AuRb₂Cs₃Sb₂ [R3̄m] by PBEsol → low-frequency dielectric constant 14.3
ordered W₀.₇₅Mo₁.₂₅Ta [Imm2] by PET-OMAD-S (machine-learned potential) → S-wave velocity of the polycrystalline material 2.310 km/s, elastic Debye temperature θ_D 306.2 K
NiCuBa₂Ge₆ [Amm2] by HISS+SOC → computed energy band gap 0.00 eV
BeMgGe₂Sb₄ [I4̄] by MACE-MPA-0 (machine-learned potential) → lowest Γ-point phonon frequency excluding acoustic modes (imaginary reported as negative) 50.72 cm^-1